Calculations on ordered PtNiGe0.5Si1.5 in Pm with PBEsol yield a shortest Ni–neighbor distance in the first coordination shell of 2.351 Å and a longest Ni–X distance (X = first-shell neighbor) of 2.909 Å.
With PBEsol, we obtain for Co3Ni3Sn4S4 in Cm a shortest Ni–neighbor distance in the first coordination shell of 2.144 Å and a longest Ni–X distance (X = first-shell neighbor) of 2.177 Å.
With PBEsol, we obtain for NiRuSi2 in P2_1 a shortest Ni–neighbor distance in the first coordination shell of 2.353 Å and a longest Ni–X distance (X = first-shell neighbor) of 2.881 Å.
With PBEsol, we obtain for C2Co3Ni in Pm a shortest Ni–neighbor distance in the first coordination shell of 1.912 Å and a longest Ni–X distance (X = first-shell neighbor) of 1.928 Å.
Calculations on Fe2NiPt in P2/m with PBE yield a shortest Ni–neighbor distance in the first coordination shell of 2.602 Å and a longest Ni–X distance (X = first-shell neighbor) of 2.663 Å.
With PBEsol, we obtain for Ni3Sb2Sn2 in C2/m a shortest Ni–neighbor distance in the first coordination shell of 2.523 Å and a longest Ni–X distance (X = first-shell neighbor) of 2.771 Å.
Calculations on Ge2NiPd3Si2 in Pm with PBE yield a shortest Ni–neighbor distance in the first coordination shell of 2.404 Å and a longest Ni–X distance (X = first-shell neighbor) of 2.487 Å.
With PBEsol, we obtain for GeNi3Pd3Si2 in Pm a shortest Ni–neighbor distance in the first coordination shell of 2.277 Å and a longest Ni–X distance (X = first-shell neighbor) of 2.829 Å.
With rev-vdW-DF2, we obtain for Cl4NiPb in C2/m a shortest Ni–neighbor distance in the first coordination shell of 2.404 Å and a longest Ni–X distance (X = first-shell neighbor) of 2.453 Å.
Calculations on ordered NiSi0.25Ge0.75 in Pm with PBEsol yield a shortest Ni–neighbor distance in the first coordination shell of 2.261 Å and a longest Ni–X distance (X = first-shell neighbor) of 2.798 Å.
Calculations on Fe3Mn2Ni5 in P2/m with PBE yield a shortest Ni–neighbor distance in the first coordination shell of 2.500 Å and a longest Ni–X distance (X = first-shell neighbor) of 2.602 Å.
Calculations on PtNi2 in P2/m with PBEsol yield a shortest Ni–neighbor distance in the first coordination shell of 2.506 Å and a longest Ni–X distance (X = first-shell neighbor) of 2.759 Å.
With PBE, we obtain for Ag4CuNiSn2 in Pm a shortest Ni–neighbor distance in the first coordination shell of 2.697 Å and a longest Ni–X distance (X = first-shell neighbor) of 3.226 Å.
With PBEsol, we obtain for PtNi4CuAl6 in Pm a shortest Ni–neighbor distance in the first coordination shell of 2.448 Å and a longest Ni–X distance (X = first-shell neighbor) of 2.921 Å.
With PBEsol, we obtain for CoFe2Ni in P2/m a shortest Ni–neighbor distance in the first coordination shell of 2.410 Å and a longest Ni–X distance (X = first-shell neighbor) of 2.433 Å.
With PBEsol, we obtain for Ge4Ni3Pd in Pm a shortest Ni–neighbor distance in the first coordination shell of 2.298 Å and a longest Ni–X distance (X = first-shell neighbor) of 2.862 Å.